Calculated properties

transition-state theory on r2SCAN+rVV10 gives the reaction Hf(NMe2)4 → Hf(NMe2)3* + NMe2* (Hf(NMe2)4 = tetrakis(dimethylamido)hafnium) at a full inhibitor layer of pyrrole (bound by pyrrole → C4H4N* + ½ H2; 4.0 per nm²), less one molecule per cell, on Cu (111), bare (1.48 nm² supercell, gas pressure 10 Pa) (remark: not checked against measurements; from a constrained structure, not a true saddle; the inhibitors move aside, over an unknown barrier; with estimated vibrations) a base-10 logarithm of the Arrhenius A factor for reaction from the adsorbed precursor state in s⁻¹ at 250 °C of 13.1 and a log10[k(250 °C)/s⁻¹] for the adsorbed precursor state reacting of 8.8.
transition-state theory on r2SCAN+rVV10 predicts that the reaction O-H* + PCl3 → O-PCl2* + HCl on amorphous HfO2 surface with an OH density of 6.7 nm⁻² (1.19 nm² supercell, gas pressure 10 Pa) (remark: this method missed its lab check on sticking probabilities; one patch of a glass that a learned potential made; other bonds change too; with estimated vibrations) has a base-10 logarithm of the Arrhenius A factor for reaction from the adsorbed precursor state in s⁻¹ at 250 °C of 10.9 and a log10[k(250 °C)/s⁻¹] for the adsorbed precursor state reacting of 6.5.
transition-state theory on r2SCAN+rVV10 predicts that the reaction O-[C4H12NSi]* + HfI4 → O-HfI3* + [C4H12NSi]I at a full inhibitor layer of bis(dimethylamino)dimethylsilane (bound by SiMe2(NMe2)2 + H* → SiC4H12N* + C2H7N; 2.1 per nm²) on amorphous SiO2 with 4.1 OH per nm² (1.45 nm² cell, gas at 10 Pa) (remark: not checked against measurements; one patch of a glass that a learned potential made; the slab has a lower form; with estimated vibrations) has a base-10 logarithm of the Arrhenius A factor for reaction from the adsorbed precursor state in s⁻¹ at 250 °C of 13.1 and a log10[k(250 °C)/s⁻¹] for the adsorbed precursor state reacting of -3.7.
transition-state theory on r2SCAN+rVV10 predicts that the reaction BuSH → SBu* + H* (by S-H scission, with the H going to the surface's N; BuSH = butanethiol) on clean (100) surface of TiN (1.16 nm² supercell, gas pressure 10 Pa) (remark: this method missed its lab check on sticking probabilities; with estimated vibrations) has a base-10 logarithm of the Arrhenius A factor for reaction from the adsorbed precursor state in s⁻¹ at 250 °C of 13.4 and a log10[k(250 °C)/s⁻¹] for the adsorbed precursor state reacting of 11.8.